- IrPdCuGa in F-43m, +2% isotropic strain within the (001) plane: HSE06 volume 13.7 Å³ per atom
- TaPt5 in C2/m: r²SCAN+rVV10 volume 15.4 Å³ per atom
- KLi2As in R-3m: PBEsol volume 23.2 Å³ per atom
- CdSn2Se2Te in P3m1, -1.5% isotropic strain within the (0001) plane: PET-MAD-S 1.6 (machine-learned potential) volume 27.5 Å³ per atom
- Ca4Cl5F3 in Pm: PET-MAD-S 1.6 (machine-learned potential) volume 19.6 Å³ per atom
- MgGeP2 in I-42d, +2% biaxial strain in the (100) plane: SevenNet-0 (machine-learned potential) volume 23.0 Å³ per atom
- HfBC in P63/mmc: PBEsol volume 9.2 Å³ per atom
- Sc2Te in I4/mmm: HISS volume 22.4 Å³ per atom